Calculated properties

| formula | symmetry | case | method | result |
|---|---|---|---|---|
| Nb₄CN₃ | P-3m1, No. 164 | -2.4% biaxial strain in the (11-20) plane | r2SCAN | density of states within about 0.2 eV of the Fermi energy 0.272 states/eV per atom |
| ordered Mg₀.₅Cd₀.₅Te | R3m, No. 160 | - | PBEsol | average volume per atom 33.8 A^3/atom |
| InAsO4 | P3121 | - | SevenNet-0+D3(BJ) (machine-learned potential) | average volume per atom 15.0 A^3/atom |
| BeAl₂P₂S | P-6m2, No. 187 | - | rSCAN | electron band mass 0.36 m0 |